Computed values

According to PBEsol, layered hexagonal (held flat) AlN with In on 8.33% of the cation sites and Lu on 8.33% of the cation sites (stress-free, one quasi-random Al40In4Lu4N48 cell) (remark: not checked against measurements) has an a lattice parameter of 3.383 Å and a unit-cell dimension along the c axis of 4.303 Å.

According to DD-r2SCAN, a pair made of substitutional Ga on the Si site and substitutional Sn on the Si site in alpha-quartz SiO2 [P3221] (in its lowest form at each charge) (remark: the pair may not be bound; not checked against measurements) has a lowest principal elastic dipole moment at charge -1 and EF = Ev (positive sign: defect expands the lattice) of 1.1 eV, a second-largest principal value of the elastic dipole tensor Pij at q = -1 with the Fermi level at the valence band edge (positive sign for expansion) of 4.7 eV and a highest elastic dipole principal value for the defect with charge -1, Fermi level at the top of the valence band (expansion positive) of 10.1 eV.

At the r2SCAN+rVV10 level, a wurtzite Ga0.67Sc0.33N(0001) film sandwiched between Zr-terminated ZrN(111) electrodes under short-circuit conditions (8 cation planes thick, ordered alloy with zigzag chains of the rarer cation, rock-salt ZrN strained to fit the film, single domain, planes counted from the interface that the polarization points away from) (remark: not checked against measurements; an interface reacted) shows a DOS(EF) of cation plane 7 of 0.083 per eV per cation and a DOS(EF) of cation plane 8 of 0.19 per eV per cation.

At the ωB97M-V/C-PCM//B3LYP-D4 level, HF2⁻-induced Si–Si cleavage of SiH2(SiH3)-SiH3 in water (cluster model for Si) (no further explicit waters, etchant at 1 mol/L, associative path) (remark: this method missed its lab check; in ωB97M-V/SMD it lies below a neighboring minimum, so is no barrier from that side; with so few waters the separated reactants lie too high, so the etchant seems too reactive) shows a ΔG‡ of TS2 (Si–Si scission, 25 °C) measured from the separated reactants of 73.4 kJ/mol and a free energy of the H-transfer transition state TS3 relative to the isolated reactants at 25 °C of 73.2 kJ/mol.

According to PBEsol on rescaled r2SCAN geometries, a suspended (110)-oriented film, 2.2 nm in thickness, of Al3 Os2 [I4/mmm] (10 atomic layers, 300 K, current along [1-1-1]) (remark: not checked against measurements) has a G_ball/W (ΔEF = -0.2 eV) of 11.4 G₀/nm, a G_ball/W (ΔEF = -0.1 eV) of 9.97 G₀/nm, a G_ball/W (ΔEF = +0.1 eV) of 7.69 G₀/nm and a G_ball/W (ΔEF = +0.2 eV) of 7.02 G₀/nm.

At the rev-vdW-DF2 level, the band of the antisymmetric Mo-N stretch of NH2 bonded to two Mo (2 modes per cell) at the reacting site after the step N2H4 → NH2* + NH2* (N2H4 dissociates at its N-N bond) on bare molybdenum (110) substrate (1.1 nm² cell) (remark: such values missed their lab check in r2SCAN+rVV10; the product may have lower forms) shows a harmonic vibrational frequency (intensity-weighted average) of 332 cm^-1.

According to r2SCAN-D4//ωB97X-D3(BJ), the gas-phase dissociative ionization e⁻ + CoF(iPr-amd) → CoF + iPr-amd⁺ (rearranged) + 2 e⁻ (iPr-amd: N,N'-diisopropylacetamidinato) (remark: not checked against measurements; a ground state's spin is unsure) has a 0 K thermochemical limit for the reaction of 9.70 eV.

At the r2SCAN level, H_i in a-SnO2 (156-atom sample no. 6, Fermi level at the conduction band minimum, against ½H2) (remark: a learned potential made the glass; not checked against measurements) shows a site-minimum formation energy, charge +1 of -2.10 eV, a minimum formation energy across sites in the -1 charge state, excluding non-hydride configurations at -1 of 0.60 eV and a formation energy E_f at the most favorable site for OH with two neighboring trapped electrons at charge -1 of -0.70 eV.

At the r2SCAN+rVV10 level, the band of the symmetric Ti-O stretch of OH bonded to three Ti (mixed with the Ti-O stretch of O bonded to three Ti; the higher in wavenumber of 2 such; 3 modes per cell) on TiN(111) capped by a complete O layer occupying the sites the next N layer would take, one O in three bearing H (0.9 nm² cell) (remark: not checked against measurements; an idealized termination) shows a per-cell infrared absorption intensity for light polarized normal to the surface of 0.0 km/mol.

According to LAK with a full core hole on r2SCAN geometries, an O atom (neighbours Zn at 1.88 Å (which has 4 O), Zn at 1.99 Å (5 O), Zn at 2.03 Å (5 O), Zn at 2.13 Å (5 O)) in amorphous InZnO_x (In/Zn = 1/5) (defect-free, quenched sample 4, 1 eV broadening, energy scale calibrated to ZnO's measured peak) (remark: not checked against measurements; a learned potential made the glass) has an O K-edge σ_abs at peak 1 of 3 of 0.88 Mb, an O K-edge XAS intensity at the top of peak 2 of 3 (as a cross section) of 0.67 Mb and an oxygen K-edge X-ray absorption cross section at peak 3 of 3 of 0.66 Mb.

According to HSE06, C on O's site next to La on Hf's site in monoclinic HfO2 [P21/c] (on the O site with 3 Hf neighbours at a mean 2.08 Å, net spin 1 μB at charge +2 and 2 μB at charge +1, in a metastable form at charge +1) (remark: it has rearranged away from the named sites; one charge is never the lowest (negative U)) has a mass-weighted lattice relaxation ΔQ between the +2 and +1 charge states of 2.86 amu^½ Å and a largest atom displacement on changing charge state, +2/+1 of 0.19 Å.

According to r2SCAN+rVV10 on rev-vdW-DF2 geometries, an ordered monolayer of the thiol C8H18S (R-SH → RS* + H*, R = octyl, H* on a surface anion) on clean h-La2O3(0001) surface (remark: this kind of calculation missed its lab check; at one density or more, includes a rearrangement of the surface) has a grafting density σ with minimum energy per molecule (σ = 2.99, 3.74 or 4.99) of 3.74 molecules/nm².

At the PBEsol ΔSCF on r2SCAN+rVV10 geometries level, an N atom (bonded to 3 C, and to Zr of the surface) of intact adsorbed NMe3 on hydroxylated monoclinic ZrO2(-111) surface (4.5 bridging OH/nm²) (coverage 0.75 per nm²) (remark: not checked against measurements) shows a core-level N 1s binding-energy shift (relative to N bonded to 3 C in gaseous NMe3) of -0.30 eV.

At the HSE06 on r2SCAN geometries level, an O atom (bonded to 1 Ga and 2 Zn; to 2 Ga and 2 Zn without the defect; 3.27 Å from the defect) at an O vacancy holding one H (charge +1; as H on metal; the missing O was bonded to 1 Ga and 2 Zn; nearest metals Ga at 1.7 Å, Zn at 2.0 Å, Zn at 2.2 Å, Zn at 2.9 Å and Zn at 3.8 Å) in amorphous GaZnO_x (Ga/Zn = 1/1) (remark: such values missed their lab check; a learned potential made the glass) shows a C_Q(¹⁷O) of 3.10 MHz.

According to LAK on r2SCAN geometries, an O atom (bonded to 2 In and 2 Zn at 1.89 to 2.32 Å) in amorphous InZnO_x (In/Zn = 2/1) (defect-free, quenched sample 7) (remark: such values missed their lab check; a learned potential made the glass) has a C_Q(¹⁷O) of 2.57 MHz.

At the r2SCAN-D4/SMD//B3LYP-D4 with 12 explicit outer waters level, the aqueous half-reaction [Sn(C6H4O2)(OH)4]²⁻ + 2 H⁺ + 2 e⁻ ⇌ [Sn(C6H4O2)(OH)2]²⁻ + 2 H2O (ligand, in any protonation state: catecholate) (remark: the method's mean absolute error on like measurements is 0.30 V) shows a standard reduction potential vs. SHE of -0.25 V.

According to PW6B95-D3(BJ)//ωB97X-D3(BJ), the reaction of BBr3 with SiH2Cl2 to form BBr2SiHCl2 and HBr in the gas phase (remark: not checked against measurements) has an activation enthalpy ΔH‡ at 298 K for the singlet pathway from isolated reactants of 141.8 kJ/mol.

At the LC-ωPBE-D3(BJ)/SMD//B3LYP-D4 level, the Ge-N bond-breaking reaction in wet etching of an oxidized germanium nitride surface (modeled as the cluster GeF3-NH2) by aqueous H3PO4 (3 further explicit waters, etchant at 1 mol/L, associative path) (remark: this method missed its lab check) shows a Gibbs free energy of association of the separated reactants into the reactant complex at 25 °C of 29.9 kJ/mol, a G(first intermediate, adduct) − G(separated reactants) at 25 °C of -48.9 kJ/mol, a ΔG of TS2 vs. separated reactants (Ge–O formation, 25 °C) of -32.4 kJ/mol, a Gibbs free energy change from the separated reactants to the second intermediate, an adduct, at 25 °C of -92.9 kJ/mol, a ΔG(separated reactants → TS3, 25 °C) for Ge–N cleavage coupled with 3 H transfers of 0.6 kJ/mol and a relative Gibbs energy of the post-reaction complex (25 °C, separated reactants as zero) of -79.5 kJ/mol.

According to r2SCAN+rVV10 on r2SCAN geometries, In_i in amorphous Y2O3 (charge +2, Fermi level at mid-gap, mean over cells' lowest sites) (remark: not checked against measurements; a learned potential made the glass; the glass settled further in some cells) has a solution energy referenced to bulk In of 0.86 eV and a solution energy (atomic In reference) of -1.79 eV.

At the HSE06 on r2SCAN geometries level, a Zn atom (bonded to 3 O; to 4 O without the defect; 1.83 Å from the defect) at an O vacancy (charge 0; the missing O was bonded to 1 In, 1 Ga and 1 Zn; nearest metals Ga at 1.6 Å, Zn at 1.8 Å, In at 2.5 Å, Zn at 3.2 Å and Ga at 3.3 Å) in amorphous oxide with a metal composition of In:Ga:Zn = 1:2:1 (remark: such values missed their lab check; a learned potential made the glass; the sign means little, as η is near 1) shows a ⁶⁷Zn quadrupole coupling C_Q (eQV_zz/h) of -16.3 MHz.

At the rev-vdW-DF2 level, solid Ti(C9H27Si4)(NMe2)3 (C9H27Si4 has SMILES C[Si](C)(C)[Si-]([Si](C)(C)C)[Si](C)(C)C) (molecular crystal, space group R3c, 2 formula units per primitive cell, hypothetical packing copied from the Hf analogue) shows a calculated density of 1.104 g/cm³, a lattice constant a of 15.234 Å, a lattice constant c of 19.200 Å and a frequency of the lowest optical mode at the Γ point of 18 cm^-1.

According to r2SCAN, H_i near the SiO2/4H-SiC(0001) and (000-1) interfaces (structure model 3) (2.4 Å into the amorphous SiO2 from interface 2, the C face, (000-1), of 4H-SiC against SiO2, bonded to 1 O at charge +1, bonded to 1 O at charge -1) (remark: one site in one model; shallow levels aren't counted; includes a wider rearrangement of the stack; its rebonding leaves an atom further out short of a bond; involves a charge that breaks a bond of the interface's own; the H stays a proton, with its electrons on the stack's own atoms; its depth differs with its charge) has a stable charge state at the VBM of 4H-SiC of 1 e and a q(EF = EC), 4H-SiC of -1 e.

According to transition-state theory on PBEsol with r2SCAN+rVV10's prefactor, a Re adatom on W(100) (remark: the same calculation in r2SCAN+rVV10 missed its lab check on barriers) has a Γ_hop per path in the second easiest direction at 25 °C of 2.4e-32 s⁻¹, a Γ_hop per path in the second easiest direction at 100 °C of 1.7e-23 s⁻¹, a Γ_hop per path in the second easiest direction at 250 °C of 2.2e-13 s⁻¹ and a Γ_hop per path in the second easiest direction at 400 °C of 8.7e-08 s⁻¹.

According to harmonic transition-state theory on RPBE//rev-vdW-DF2, the reaction Ir(EtCp)(chd)* → Ir(cyclo[CH2CHCHCHCHCH])(EtCp)* + H* on Ir(211) precovered with 7.7 CO per nm² (1.82 nm² cell, chd: 1,3-cyclohexadiene) (remark: an adsorbate's ring lies on the surface, and has nearly left its metal; may be too fast, as any rise to the separated fragments isn't counted; the reactant is unbound in this method, so this means little) has a log₁₀ of the forward rate constant kf (s⁻¹) at 200 °C of 7.2, a log₁₀ of the forward rate constant kf (s⁻¹) at 300 °C of 8.2 and a log₁₀ of the forward rate constant kf (s⁻¹) at 400 °C of 8.9.

According to TASK, a near-interface Ga vacancy, SiO2 on the polar faces of GaN (3.3 Å into the GaN from interface 1, the Ga face, (0001), of GaN against SiO2, at a site bonded to 4 N) (remark: one site in one model; one charge is only metastable; the defect moves or rebonds away from this site; not converged with the cell's size; the same calculation in HSE06 missed its lab check) has a +4/+3 trap level above the GaN valence band edge of -0.76 eV.

At the rev-vdW-DF2 level, atomic N adsorbed on Ru(0001) precovered with 9.8 O per nm² (1.02 nm² cell) (remark: this method missed its lab check on clean surfaces) shows an E_f (vs. NH3(g), H2(g)) of 0.91 eV and a change in E_ads with respect to the pristine surface (positive = less strongly bound) of 1.28 eV.

At the RPBE//rev-vdW-DF2 level, the reaction Ti(N(CH3)2)2Cl2* → Ti(CH3NCH2)(N(CH3)2)Cl2* + H* on Si-terminated C54-TiSi2(111) precovered with 13.9 H per nm² (1.36 nm² cell) (remark: the surface itself rearranges; may include a further rebuilding of the surface; the reactant is unbound in this method, so this means little) shows an energy barrier for the surface reaction from the adsorbed initial state of 1.55 eV.

According to TASK on r2SCAN geometries, InGaZnO4 (R3m) with Ta on 11.1% of the Ga sites (1.4×10²¹ cm⁻³) (crystal with Ga and Zn in separate layers, periodic array of neutral dopants, at the undoped r2SCAN lattice, site symmetry m, no spin-orbit coupling) (remark: the same calculation in HSE06 missed its lab check; another form is close in energy, and other methods may prefer it) has a conductivity effective mass along c (pristine host, rigid-band model, same electron density) of 1.08 m_e and an in-plane (⊥ c) electron optical mass for the rigid-band host at equal carrier concentration of 0.531 m_e.

At the r2SCAN level, an O atom (bonded to 1 In and 2 Ga; 3.34 Å from the defect) at interstitial H (charge +1; as a hydroxyl; nearest metals Ga at 2.3 Å, In at 2.4 Å, Ga at 2.5 Å, In at 2.7 Å and Ga at 2.8 Å) in amorphous InGaO_x (In/Ga = 1/5) (remark: such values missed their lab check; a learned potential made the glass) shows a C_Q(¹⁷O) of 3.91 MHz and an EFG asymmetry parameter η of 0.09.

At the r2SCAN+rVV10 level, 1T-ZrS2 monolayer, free-standing, with adjacent upper-face and lower-face S vacancies at minimum separation and one Sc atom (where it lands) shows a QB(Sc) of 1.41 e, a Hirshfeld spin moment of Sc of 0.01 Bohr magnetons, a total magnetic moment of 1 Bohr magnetons, a shortest Sc-S distance of 2.39 Å and a shortest Sc-Zr distance of 3.00 Å.

According to ωB97M-V/SMD//B3LYP-D4, aqueous-phase rupture of the W–O linkage in WO2(OH)-OWO2OH, a cluster mimicking WO3, by a pair of HF molecules (3 further explicit waters, etchant at 1 mol/L, its parts already together, a path on which the metal first binds the new group) (remark: this method missed its lab check; the change with temperature is unreliable; the metal has fewer neighbors than in many solids, so may react far more easily than its film; the metal may hold too few waters; ωB97M-V's barriers on metals are below measured ones; forms with a further bridge, which can be much lower, were left out) has a Gibbs free energy barrier at 80 °C (largest rise from the reactants or any preceding minimum) of 56.6 kJ/mol and a log10 of the reaction rate per bond in 1/s from the Eyring equation at 80 °C with the preassociated etchant complex at 1 M of 4.5.

At the r2SCAN+rVV10//rev-vdW-DF2 level, the reaction Sc(MeCp)3* → Sc(cyclo[C(CH2)CHCHCHCH])(MeCp)2* + H* on Al/Sc-terminated Al3Sc(111) precovered with 15.3 Al per nm² (2.03 nm² cell) (remark: the same calculation in rev-vdW-DF2 missed its lab check on clean surfaces' barriers; the surface itself rearranges; it binds differently on the clean surface) shows a coverage-induced shift of the transition-state energy from its clean-surface value, both relative to the gas phase of 0.24 eV.